DFT results

Within r2SCAN on PBEsol geometries, random substitution of rhodium by fluorine in rhodium aluminide [#221] (2.8 defects per 100 lattice sites, i.e. 6% of the Rh sublattice) (remark: many defects may have changed form on relaxing) is found to have an electronic density of states at the Fermi energy, N(EF) of 0.18 states/(eV atom). Within RPBE on rescaled r2SCAN geometries, a free-standing 0.78 nm thick (001) film of MoSi2 [I4/mmm] (6 atomic layers, both faces Si-terminated and cut 1.29 Å above the next Mo layer, with 9.7 F atoms/nm² adsorbed in an ordered layer on the top face) is found to have a DOS at EF per conductor atom of 0.533 states/(eV atom). A freestanding 1.22-nm-thick (11-20)-oriented thin film of ruthenium [#194] (9 monolayers) was studied in RPBE on rescaled r2SCAN geometries (remark: functionals differ widely on its moments), where its electronic density of states at the Fermi energy, N(EF) equals 1.14 states/(eV atom). Within r²SCAN, an isolated [111] wire in vacuum, 0.8 nm in diameter, of rhodium [#225] (24 atoms per unit cell) (remark: magnetic here, unlike the bulk, perhaps spuriously) is found to have an electronic density of states at the Fermi energy, N(EF) of 1.13 states/(eV atom). Random substitution of aluminum by platinum in Al3Pt2 [#164] (6.0 defects per 100 lattice sites, i.e. 10% of the Al sublattice) was studied in PBEsol, where its electronic density of states at the Fermi energy, N(EF) equals 0.29 states/(eV atom). An isolated [110] wire in vacuum, 0.41 nm in diameter, of tantalum phosphide [#109] (4 atoms per unit cell, composition Ta2P2) was studied in r²SCAN (remark: magnetic here, unlike the bulk, perhaps spuriously), where its electronic density of states at the Fermi energy, N(EF) equals 0.441 states/(eV atom). A freestanding 0.61-nm-thick (111)-oriented thin film of cobalt disilicide [#225] (6 atomic layers thick, Si surface and Co subsurface layers on each side, 0.77 Å apart before relaxation) was studied in PBEsol on rescaled r2SCAN geometries, where its electronic density of states at the Fermi energy, N(EF) equals 0.538 states/(eV atom). Randomly distributed Ca vacancies in calcium monosilicide [#63] (6.2 defects per 100 lattice sites, i.e. 12% of the Ca sublattice) was studied in r2SCAN on PBEsol geometries, where its electronic density of states at the Fermi energy, N(EF) equals 0.24 states/(eV atom).